DFT results

HSE predicts that the Ru_Hf defect in monoclinic HfO2 (total magnetic moment 2 μB for q = +2 and 3 μB for q = +1) (remark: the host itself traps this carrier about as well) has a (2+/+) defect level above the top of the valence band of 0.47 eV and a (2+/+) defect level below the bottom of the conduction band of 5.25 eV.